DFT results

- Pd2La in P6/mmm: DFT (r2SCAN) R(450 nm) 51 %, R(550 nm) 54 %, R(633 nm) 48 %, R(650 nm) 48 %
- SnPt2Y in Cmcm: DFT (r2SCAN) R(450 nm) 47 %, R(550 nm) 46 %, R(633 nm) 50 %, R(650 nm) 52 %